Computed values

We ran PBEsol+SOC on RuNi$_{2}$Ag [R-3m] (at the lattice parameters of CoNi$_{2}$Ag) and found that its N(E) within ~0.2 eV of E$_{F}$ is 1.123 states/eV per atom.
When NaMnCl3 [R-3] (+3% biaxial strain in the (11-20) plane, other dimensions held) is calculated with r²SCAN+rVV10, the net spin moment is 1.00 μ_B/atom.
When Cd$_{4}$Zn$_{2}$Se$_{5}$Te [P3m1] (P = 0.5 GPa) is calculated with PBEsol (remark: without LO-TO splitting), the top zone-centre optical mode is 219 1/cm.
We ran r²SCAN-L on CdSn$_{2}$Se$_{2}$Te [P3m1] and found that its average volume per atom is 28.0 Å³ per atom.